Computed values

Calculations on the etch step *ReF4 + *F → ReF5(g) (the Re is an adatom, and takes F from the terrace) on Re(0001) with 8.6×10¹⁴ cm⁻² F adsorbed on the terrace (periodic surface cell, 1.05 nm² in area) with r2SCAN+rVV10 (remark: the reference surface relaxed to a lower form; the surface rearranged as it relaxed) yield a Bader charge of the reacting F atom at the transition state of -0.67 e.
With r2SCAN+rVV10, we obtain for the ligand transfer F* + TiCl4 → Cl* + TiFCl3, which hands Cl to a top Y atom (originally bonded to 3 O and 3 F) on bixbyite-structure Y₂O₃(111) fluorinated to 3.1 F per nm² (periodic surface cell, 1.94 nm² in area) (remark: the saddle covers only part of the step) a Bader charge of the reacting F atom at the transition state of -0.83 e, a Bader charge of the reacting Ti atom at the transition state of 2.15 e and a Bader charge of the reacting Cl atom at the transition state of -0.67 e.
With r2SCAN+rVV10, we obtain for the etch step *TaOF + *F → TaOF2(g) (the Ta is an adatom, and takes F from the terrace) on Ta(110) with 7.3×10¹⁴ cm⁻² F adsorbed on the terrace (periodic surface cell, 1.23 nm² in area) a Bader charge of the reacting F atom at the transition state of -0.77 e.